DFT results

C (space group Fd-3m), vacancy of C, charge -2, spin 1, about C3v symmetry, nucleus: C with 4 C at 1.50 to 1.56 Å, 1.5 Å from the atom with the most spin, mean of 6 alike by r2SCAN on HSE06 geometries (remark: in a test radical the isotropic part was over 25% off the all-electron value) => ¹³C Fermi contact term a -7.54 MHz, b(¹³C) (where A∥ = a + 2b) 0.99 MHz
In (space group I4/mmm), cleavage on the (001) plane, body-centred tetragonal structure, cut between atomic planes 2.52 Å apart by r2SCAN+rVV10 on r2SCAN geometries (remark: not checked against measurements; in r2SCAN the structure is unstable, or nearly so, even before it's strained) => relaxed W_sep (1×1 cell, total for the two surfaces) 1.023 J m-2, ideal work of separation W_sep to create two unrelaxed surfaces 1.034 J m-2, critical stress σc for rigid cleavage, estimated at the r²SCAN peak-stress opening 4.50 GPa
Si₀.₅Ge₀.₅(100)-(2×1) with its dimer atoms each bearing one H, etch step (*Ge)2(*SiH)GeF + HF(g) → (*Ge)2GeF2 + *SiH2 (HF breaking the Ge-Si dimer bond), 1.22 nm² cell by HSE06-D3(BJ)//r2SCAN+rVV10 (remark: r2SCAN+rVV10 missed its lab check on barriers; one random arrangement of the alloy) => activation energy from the adsorbed state 1.59 eV, energy of the transition state relative to the isolated reactants 1.18 eV, energy barrier for the back reaction 1.80 eV
GeSi3 (space group P-4m2), interstitial Mo, an ordered alloy by HSE06 (remark: a lower state may be missing; this method missed its lab check) => maximum stable charge state 1 e, lowest thermodynamically stable charge state 0.00 e